r2SCAN+rVV10//rev-vdW-DF2 predicts that HCO on the (211) surface of iridium precovered with 1.8 CH2CHCH2 species per nm² (in-plane cell area 1.09 nm²) (remark: the same calculation in rev-vdW-DF2 missed its lab check on clean surfaces) has a formation energy referenced to gas-phase CH4, H2O and H2 of 0.78 eV and a change in adsorbate binding energy from the clean surface (positive = weakened, negative = strengthened) of 0.08 eV.